Cd8S5SeTe2 in Pmm2, Mn substituting for Cd (site 1 of 6), 1 in 16 by r²SCAN+rVV10 => computed largest gap near EF 0.738 eV, computed electronic gap between occupied and empty levels 0.738 eV
AgSe2NbO7 in Cmcm, Te substituting for Se, 1 in 8 by HSE06+D3(BJ) (remark: doubtful: it includes the strain energy of another functional's geometry) => ΔE_sub -0.7 eV
Sc5GaTe4 in I4/m, neutral Sc vacancy (next to 1 Ga and 5 Te), supercell of 30 atoms by r²SCAN => mean outward NN displacement Δr around the defect -0.013 angstrom, displacement d_max of the most displaced host atom 0.065 angstrom
Be2Zr in P6/mmm by r²SCAN => formation energy per atom -0.2 eV atom⁻¹
(100) BaAgSeF surface in P4/nmm, t_film = 4.3 Å by HSE06 => average nearest-neighbor distance 2.582 angstrom, distance between the top and bottom atomic planes of the slab 2.927 angstrom, closest atom–atom distance 2.533 angstrom
CrFe3Sb4 in P-3m1, Bi replacing Sb (next to 3 Cr and 3 Fe), 1/16 substitution by r²SCAN+rVV10 (remark: doubtful: it includes the strain energy of another functional's geometry) => ΔE_sub 0.2 eV
InCrBF6 in P1, O replacing F (site 4 of 6), doped with 4.17% oxygen by HSE06 => computed largest gap near EF 1.573 eV, computed electronic gap between occupied and empty levels 1.100 eV, net μ_spin per cell 15 μ_B, largest on-site spin moment 3.687 μ_B
(11-20) La4Te3S surface in R-3m, t_film = 6.5 Å by r²SCAN+rVV10 => electronic density of states near the Fermi level (within about 0.2 eV) 0.601 states/eV per atom
Ni4Al in I4/m by GGA-PBEsol => lowest optical-branch frequency at the BZ center (negative for an imaginary mode) 191.8 cm⁻¹
SnGe5 in P-3m1 by HSE06 => electronic density of states near the Fermi level (within about 0.4 eV) 0.090 states/eV per atom
(010) Sc5As4Se surface in Immm, t_film = 8.1 Å by rev-vdW-DF2 => computed bandgap energy 0.0 eV
MgAuSb in I-4m2, Si substituting for Sb, under -2% of biaxial strain in the (001) plane, 1 in 8 by GGA-PBEsol => unit-cell edge length a 4.470 angstrom, unit cell dimension c 6.491 angstrom, mean distance between the dopant and its 4 nearest neighbours 2.574 angstrom, relative change in volume per atom -1.949 %
InGaAl6As6BiSb in Cm by r²SCAN (remark: doubtful: the gap is so narrow that the bands may be inverted) => me* 0.10 m₀
SrPt2In2 in P21/m by SevenNet-0 (machine-learned potential) => formation energy per atom -0.7 eV atom⁻¹
La3GeN in C2/m, neutral La vacancy (14-fold site), 30-atom cell, μi = μi(pure element) by GGA-PBEsol => defect formation energy 1.4 eV
(11-20) HfIrGe surface in P63mc, t_film = 10.6 Å by optB88-vdW (remark: doubtful: the cells may differ in a second way, such as a distortion that only some of them made, so their differences needn't come from the stated change) => work function Φ 4.3 eV
FrTl3I4 in Cmmm, neutral Tl vacancy (site 1 of 2), 32-atom cell, μi = μi(pure element) by r²SCAN => defect formation energy 2.3 eV
Mg3Cd3La8Ge2 in I4/mmm by PET-OMAD-S (machine-learned potential) => formation energy per atom -0.4 eV atom⁻¹
Sc6CuTe2 in P-62m by r²SCAN-L => electronic density of states near the Fermi level (within about 0.4 eV) 1.093 states/eV per atom
CeOBiS2 in P4/nmm by PET-OMat-S (machine-learned potential) => atomic volume 22 Å³/atom
Y2RhGa6 in P-3 by r²SCAN => electronic density of states near the Fermi level (within about 0.4 eV) 0.513 states/eV per atom
MoRu5Al4 in P4/mmm, Cd replacing Al (8-fold site), 1/16 substitution by GGA-PBEsol => electronic density of states near the Fermi level (within about 0.4 eV) 0.737 states/eV per atom
ScHfN2 in P4/mmm, Bi replacing Hf, 1/8 substitution by r²SCAN => ΔE_sub 7.7 eV
InAl5 in P4/mmm, (110) surface, 6.3 Å film by HSE03 (remark: doubtful) => electronic density of states near the Fermi level (within about 0.2 eV) 0.360 states/eV per atom
MgCd3Sn2O8 in Pm, neutral O interstitial, 56-atom cell by HSE06 => displacement d_max of the most displaced host atom 0.668 angstrom
(110) CaRhN surface in P4/mmm, t_film = 10.1 Å by r²SCAN+SOC => work function Φ 3.5 eV
rutile-type ZrO2 in P42/mnm by GGA-PBEsol (remark: doubtful) => me* 0.78 m₀
Hf2Zr2TiSe10 in Cm by HSE06+D3 => atomic volume 25 Å³/atom
Cd2Zn4S5Se in Cm by HSE06 => computed largest gap near EF 2.287 eV, computed electronic gap between occupied and empty levels 2.287 eV
W2Ga2Al7 in C2/m by GGA-PBEsol => electronic density of states near the Fermi level (within about 0.4 eV) 0.382 states/eV per atom, isotropic shear modulus μ (Hill approximation) 48.12 GPa, Young's modulus (Voigt–Reuss–Hill average) 127.4 GPa, polycrystalline Poisson's ratio ν (Hill average) 0.324, vL (polycrystal) 5.288 km s⁻¹, polycrystalline shear wave velocity 2.701 km s⁻¹
Y8SbAs3Te4 in R-3m, neutral Y self-interstitial, supercell of 32 atoms by GGA-PBEsol => electronic density of states near the Fermi level (within about 0.4 eV) 0.467 states/eV per atom
ScNi2Zn10 in P-1 by LDA => electronic density of states near the Fermi level (within about 0.4 eV) 0.441 states/eV per atom